First-principles data

Formula; System; Method; Remark; Initial-state Zn 1s binding-energy shift (relative to its element's mean in the defect-free film) [eV]; Initial-state Zn 1s binding-energy shift (relative to the same atom without the defect) [eV]
amorphous GaZnO_x (Ga/Zn = 2/1); "Zn atom (bonded to 4 O; 3.84 Å from the defect) at an O vacancy holding one H (charge +1; as H on metal; the missing O was bonded to 2 Ga and 1 Zn; nearest metals Ga at 1.8 Å, Zn at 2.1 Å, Ga at 2.7 Å, Ga at 3.6 Å and Ga at 3.6 Å)"; r2SCAN; "not checked against measurements; a learned potential made the glass; without the cell's charged background, about 0.2 eV higher per unit of positive charge; with the core hole its sign may differ"; -0.01; -0.06
amorphous GaZnO_x (Ga/Zn = 1/1); "Zn atom (bonded to 4 O and 1 H; to 4 O without the defect; 1.90 Å from the defect) at an O vacancy holding one H (charge -1; as H on metal; the missing O was bonded to 2 Ga and 2 Zn; nearest metals Ga at 1.1 Å, Ga at 1.7 Å, Zn at 2.3 Å, Zn at 2.4 Å and Zn at 3.5 Å)"; r2SCAN; "not checked against measurements; a learned potential made the glass; metals trap two of the electrons; without the cell's charged background, about 0.2 eV higher per unit of positive charge; with the core hole its sign may differ"; -0.15; -0.04
amorphous GaZnO_x (Ga/Zn = 5/1); "Zn atom (bonded to 4 O; 2.46 Å from the defect) at interstitial H (charge -1; as H on metal; nearest metals Zn at 1.7 Å, Ga at 1.7 Å, Zn at 2.5 Å, Ga at 2.9 Å and Ga at 3.1 Å)"; r2SCAN; "not checked against measurements; a learned potential made the glass; usually not the lowest form at this charge; without the cell's charged background, about 0.2 eV higher per unit of positive charge; with the core hole its sign may differ"; -0.35; -0.12
a-InGaZnO (In:Ga:Zn = 3:1:1); "Zn atom (bonded to 5 O; 2.21 Å from the defect) at an O vacancy (charge +2; the missing O was bonded to 2 In and 2 Zn; nearest metals Zn at 2.2 Å, In at 2.5 Å, Zn at 2.6 Å, In at 2.7 Å and Zn at 3.6 Å)"; r2SCAN; "not checked against measurements; a learned potential made the glass; without the cell's charged background, about 0.2 eV higher per unit of positive charge; with the core hole its sign may differ"; 0.58; 0.64
amorphous InZnO_x (In/Zn = 1/1); "Zn atom (bonded to 4 O; 3.85 Å from the defect) at an O vacancy with one H 2.3 Å away (charge -1; as H on metal; the missing O was bonded to 1 In and 3 Zn; the metals nearest to the vacant site are In at 1.5 Å, Zn at 1.7 Å, Zn at 1.9 Å, Zn at 2.4 Å and Zn at 3.4 Å)"; r2SCAN; "not checked against measurements; a learned potential made the glass; it may ionize in a larger cell; metals trap two of the electrons, and in HSE06 such forms are almost never as stable as charge +1; without the cell's charged background, about 0.2 eV higher per unit of positive charge; with the core hole its sign may differ"; 0.02; 0.00
amorphous InZnO_x (In/Zn = 5/1); "Zn atom (bonded to 5 O; 3.71 Å from the defect) at an O vacancy holding one H (charge -1; as H on metal; the missing O was bonded to 4 In; nearest metals In at 1.9 Å, In at 2.0 Å, In at 2.3 Å, In at 2.9 Å and Zn at 3.7 Å)"; r2SCAN; "not checked against measurements; a learned potential made the glass; it may ionize in a larger cell; metals trap two of the electrons, and in HSE06 such forms are almost never as stable as charge +1; without the cell's charged background, about 0.2 eV higher per unit of positive charge; with the core hole its sign may differ"; 0.05; -0.10
amorphous In-Ga-Zn oxide (In:Ga:Zn = 2:1:3); "Zn atom (bonded to 4 O; 2.96 Å from the defect) at interstitial H (charge -1; as H on metal; nearest metals Ga at 1.6 Å, In at 1.9 Å, Zn at 2.7 Å, Zn at 3.0 Å and Ga at 3.2 Å)"; r2SCAN; "not checked against measurements; a learned potential made the glass; usually not the lowest form at this charge; without the cell's charged background, about 0.2 eV higher per unit of positive charge; with the core hole its sign may differ"; -0.25; -0.14
amorphous In-Zn oxide (In:Zn = 1:2); "Zn atom (bonded to 5 O; 3.49 Å from the defect) at interstitial H (charge -1; as H on metal; nearest metals Zn at 1.9 Å, In at 1.9 Å, Zn at 1.9 Å, Zn at 3.2 Å and Zn at 3.2 Å)"; r2SCAN; "not checked against measurements; a learned potential made the glass; usually not the lowest form at this charge; includes a lasting rearrangement of the glass; without the cell's charged background, about 0.2 eV higher per unit of positive charge; with the core hole its sign may differ"; 0.38; 0.07
amorphous In-Zn oxide (In:Zn = 1:3); "Zn atom (bonded to 4 O; 3.96 Å from the defect) at an O vacancy with one H 3.4 Å away (charge -1; as H on metal; the missing O was bonded to 4 Zn; the metals nearest to the vacant site are In at 1.8 Å, Zn at 1.9 Å, Zn at 1.9 Å, Zn at 2.7 Å and Zn at 3.1 Å)"; r2SCAN; "not checked against measurements; a learned potential made the glass; it may ionize in a larger cell; metals trap two of the electrons, and in HSE06 such forms are almost never as stable as charge +1; without the cell's charged background, about 0.2 eV higher per unit of positive charge; with the core hole its sign may differ"; -0.26; 0.06
amorphous InZnO_x (In/Zn = 2/1); "Zn atom (bonded to 4 O; 3.39 Å from the defect) at an O vacancy holding two H (charge +2; as one H on metal and a hydroxyl; the missing O was bonded to 4 In; nearest metals In at 1.9 Å, In at 2.0 Å, In at 2.4 Å, In at 2.6 Å and In at 3.3 Å)"; r2SCAN; "not checked against measurements; a learned potential made the glass; includes a lasting rearrangement of the glass; without the cell's charged background, about 0.2 eV higher per unit of positive charge; with the core hole its sign may differ"; 0.02; 0.06
amorphous GaZnO_x (Ga/Zn = 1/2); "Zn atom (neighbours O at 1.88, 1.92, 1.99 and 2.04 Å; nearest metal Zn at 2.94 Å; 2.89 Å from the defect) at an O vacancy (charge +2; the missing O was bonded to 1 Ga and 3 Zn; nearest metals Zn at 2.5 Å, Zn at 2.7 Å, Zn at 2.8 Å, Zn at 2.9 Å and Ga at 3.0 Å)"; r2SCAN; "not checked against measurements; a learned potential made the glass; includes a lasting rearrangement of the glass; without the cell's charged background, about 0.2 eV higher per unit of positive charge; with the core hole its sign may differ"; -0.95; -0.59
amorphous In-Ga-Zn oxide (In:Ga:Zn = 1:3:6); "Zn atom (bonded to 4 O; 2.55 Å from the defect) at interstitial H (charge -1; as a hydroxyl; nearest metals Zn at 2.4 Å, Ga at 2.4 Å, Zn at 2.5 Å, Zn at 2.6 Å and Ga at 2.6 Å)"; r2SCAN; "not checked against measurements; a learned potential made the glass; metals trap two of the electrons, and in HSE06 such forms are almost never as stable as charge +1; includes a lasting rearrangement of the glass; without the cell's charged background, about 0.2 eV higher per unit of positive charge; with the core hole its sign may differ"; 0.03; -0.35
a-InGaZnO (In:Ga:Zn = 10:1:1); "Zn atom (bonded to 5 O; 3.76 Å from the defect) at an O vacancy holding one H (charge -1; as H on metal; the missing O was bonded to 3 In and 1 Ga; nearest metals In at 1.8 Å, Ga at 1.9 Å, In at 2.4 Å, In at 2.8 Å and In at 3.4 Å)"; r2SCAN; "not checked against measurements; a learned potential made the glass; it may ionize in a larger cell; metals trap two of the electrons, and in HSE06 such forms are almost never as stable as charge +1; without the cell's charged background, about 0.2 eV higher per unit of positive charge; with the core hole its sign may differ"; 0.01; -0.12
amorphous GaZnO_x (Ga/Zn = 1/5); "Zn atom (bonded to 4 O; 2.37 Å from the defect) at interstitial H (charge -1; as a hydroxyl; nearest metals Zn at 2.3 Å, Zn at 2.4 Å, Zn at 2.6 Å, Ga at 2.6 Å and Zn at 2.6 Å)"; r2SCAN; "not checked against measurements; a learned potential made the glass; metals trap two of the electrons, and in HSE06 such forms are almost never as stable as charge +1; includes a lasting rearrangement of the glass; without the cell's charged background, about 0.2 eV higher per unit of positive charge; with the core hole its sign may differ"; -0.41; -0.04
a-InGaZnO (In:Ga:Zn = 5:1:6); "Zn atom (bonded to 4 O; 2.53 Å from the defect) at interstitial H (charge -1; as H on metal; nearest metals Zn at 1.7 Å, Zn at 1.9 Å, In at 2.3 Å, Zn at 2.5 Å and Zn at 3.1 Å)"; r2SCAN; "not checked against measurements; a learned potential made the glass; usually not the lowest form at this charge; includes a lasting rearrangement of the glass; without the cell's charged background, about 0.2 eV higher per unit of positive charge; with the core hole its sign may differ"; 0.23; 0.08
a-InGaZnO (In:Ga:Zn = 3:1:2); "Zn atom (bonded to 4 O; 3.23 Å from the defect) at an O vacancy (charge +2; the missing O was bonded to 3 In; nearest metals In at 2.5 Å, In at 2.6 Å, In at 3.0 Å, Zn at 3.2 Å and Zn at 3.4 Å)"; r2SCAN; "not checked against measurements; a learned potential made the glass; without the cell's charged background, about 0.2 eV higher per unit of positive charge; with the core hole its sign may differ"; 0.42; 0.13